r2SCAN+D3(BJ)-ATM+SOC predicts that a neutral Se vacancy (V_Se) (site 1 of 4) in SnPt3Se8 [P-3m1] (36 atoms/cell) has a density of states within about 0.4 eV of the Fermi level of 0.212 states/eV per atom.

HSE06 hybrid DFT predicts that a neutral Sn vacancy (V_Sn) in Sc6AlSn [P4/mmm] (relative to the pure elements, supercell of 32 atoms) (remark: doubtful: it includes the strain energy of another functional's geometry) has a defect formation energy of 4.2 eV.

r2SCAN meta-GGA predicts that a neutral Al self-interstitial (Al_i) in Pt3Cu2Al10 [C2/m] (relative to the pure elements, supercell of 45 atoms) (remark: doubtful) has a defect formation energy of 0.0 eV.

r2SCAN+rVV10 gives Co substituting for Pd (Co_Pd) in SrMgPdSi2 [I-4m2] (site fraction 1/5) a density of states within about 0.4 eV of the Fermi level of 0.355 states/eV per atom, a spin polarisation near the Fermi level of -12.54 %, a net spin moment of the cell of 1.592 μB and a largest spin moment on one atom of 1.601 μB.